Computed values

C$_5$H$_7$N$_5$O$_6$ [P$\bar{1}$]
functional: r2SCAN+rVV10
hole mass (at 17° from b): 3.9 m_e
hole mass (at 19° from the normal to the ab plane): 6.7 m_e
hole mass (at 17° from the normal to the bc plane): 26 m_e

AgScSnSe$_3$ [Cmcm]
functional: r²SCAN
hole mass (along b): 0.34 m_e
hole mass (along a): 1.1 m_e
hole mass (along c): 1.6 m_e

Sr$_3$PbBr$_8$ [C222]
functional: r2SCAN+rVV10
hole mass (along c): 1.2 m_e
hole mass (along a): 2.1 m_e
hole mass (along b): 32 m_e

C30H32Cl2Cu2N6O2S2 [C2/m]
functional: r2SCAN+rVV10
hole mass (along c): 7.9 m_e
hole mass (along b): 14 m_e